Computed values

| Formula | Space group | System | Functional | Remark | Formation energy with the Fermi level at midgap [eV] |
|---|---|---|---|---|---|
| S3 Ta1 Tl1 | #62 | Pb<sub>Tl</sub> defect, optimal growth conditions for forming the defect | r2SCAN with HSE06 band edges | - | -0.20 |
| In2 Se3 | #9 | Se<sub>In</sub> defect, 4a site at x = 0.03, y = 0.26, z = 0.5, growth conditions giving the lowest defect formation energy | r2SCAN+rVV10 with HSE06 band edges | further charges may be stable | 1.14 |